DFT results

With DFT-PBEsol, we obtain for a Pt_Au center (site 1 of 4) in rhombohedral Sn6InCuAu4 in #146 (1 in every 8 substituted) a density of states N(E) averaged over approximately E_F ± 0.4 eV of 0.377 states/eV per atom.
With BLYP, we obtain for a Cl_Te center in monoclinic Sn2SSe2Te in #12 (1 in every 4 substituted) a calculated energy of the lowest unoccupied state relative to the highest occupied state of 0.000 eV.
With rev-vdW-DF2, we obtain for tetragonal Pt3CaP in #107 (remark: doubtful: it includes the strain energy of another functional's geometry) an E_form of -0.84 eV per atom.
Calculations on In substituting for Si in Cu2HgSiS2Se2 in Fmm2 (1 in 4) with r²SCAN+rVV10 yield a substitutional energy of 0.37 eV.
With r²SCAN+rVV10, we obtain for Cd substituting for Ag in AgCuFe2O4 in P-6m2 (1 in 4) (remark: doubtful: it includes the strain energy of another functional's geometry) a substitutional energy of -0.22 eV.
Calculations on a Sc_Ti center in corundum-type titanium(III) oxide (1 in every 16 substituted) with GFN1-xTB (tight binding) yield a density of states N(E) averaged over approximately E_F ± 0.4 eV of 1.839 states/eV per atom.
Calculations on a S_As center (site 2 of 4) in trigonal Al3B3As4Sb2 in #156 (1 in every 12 substituted) with DFT-r2SCAN yield a substitutional energy of 0.04 eV.
With DFT-r2SCAN, we obtain for an Ir_Co center in rhombohedral CuCo3Mg2O8 in #160 (1 in every 6 substituted) a net magnetic moment of the simulation cell (spin only) of 4 μB and a highest spin moment of any atom of 0.570 μB.
Calculations on a Fe_Mn center in monoclinic MnNa2GeO4 in #7 (1 in every 4 substituted) with DFT-r2SCAN yield a unit-cell parameter a of 5.398 Å, a b of 5.763 Å, a lattice constant c of 8.870 Å, an average distance from the dopant site to its 4 nearest neighbors of 1.993 Å and a volumetric strain based on volume per atom of -0.450 %.
Calculations on cubic MoW2Nb in #225 with HISS yield an incompressibility of 296 GPa.
Calculations on a (100)-oriented surface of tetragonal Al2AuPtCa in #129 (4.3 Å thin film) with DFT-PBEsol yield a surface energy σ of 1.10 J m-2.
Calculations on tetragonal InY5Se4 in #87 with r²SCAN+SOC yield a density of states N(E) averaged over approximately E_F ± 0.4 eV of 0.341 states/eV per atom.
With r²SCAN+D3(BJ)-ATM+SOC, we obtain for a neutral vanadium-on-tantalum antisite (site 2 of 2) in rhombohedral VTa2TiC3 in #160 (cell size N_atoms = 28) a density of states N(E) averaged over approximately E_F ± 0.4 eV of 0.535 states/eV per atom.
With BEEF-vdW, we obtain for a Se_Ni center in orthorhombic NiBaO2 in #63 (1 in every 8 substituted) a calculated largest E_g near the Fermi energy of 0.655 eV and a calculated energy of the lowest unoccupied state relative to the highest occupied state of 0.655 eV.
With DFT-PBEsol, we obtain for TaTi2Si3 in P2/m (remark: without LO-TO splitting) an ω_max(Γ) of 378 cm-1.
Calculations on a (10-10)-oriented surface of hexagonal Cu2Ni7 in #189 (5.9 Å thin film) with EAM (force field) yield a surface energy σ of 2.83 J m-2.